DFT results

We ran MACE-MPA-0 (machine-learned potential) on Cd substituting for Ag (site 2 of 2) in Sc3PdAg3O8 (space group C2/m) (1 in 6) (remark: doubtful: the cells may differ in a second way, such as a distortion that only some of them made, so their differences needn't come from the stated change) and found that its substitution energy is -0.7 eV.
We ran HSE06 on Pb_Sb in Ag5SbS4 (space group Cmc21, orthorhombic) (sublattice concentration 1/4) (remark: doubtful: it includes the strain energy of another functional's geometry) and found that its substitution energy is 0.7 eV.
We ran HSE06 on Hf_Ta in Ta2Mo9 (space group P-1, triclinic) (sublattice concentration 1/6) (remark: doubtful: it includes the strain energy of another functional's geometry) and found that its substitution energy is 0.4 eV.
When Te_Sb in Ga5AlP4Sb2 (space group Pmm2, orthorhombic) (sublattice concentration 1/8) is calculated with HSE06 (remark: doubtful: it includes the strain energy of another functional's geometry), the substitution energy is 0.5 eV.
When In_Al (next to 1 As and 3 Sb) in Al4PAsSb2 (space group P3m1, trigonal) (sublattice concentration 1/36) is calculated with PBEsol, the substitution energy is 0.5 eV.
We ran r2SCAN+rVV10 on Cd substituting for Rh in CsCl-type RhIn (space group Pm-3m) (1 in 16) and found that its substitution energy is 2.1 eV.
We ran HSE06+D3(BJ) on Cd substituting for Ga (site 4 of 8) in Ga8Te3Se3S2 (space group Cm) (1 in 16) (remark: doubtful: it includes the strain energy of another functional's geometry) and found that its substitution energy is 1.0 eV.
When Lu_Ba (8-fold site) in monoclinic Ba2TiO4 (sublattice concentration 1/8) is calculated with r2SCAN, the substitution energy is 0.5 eV.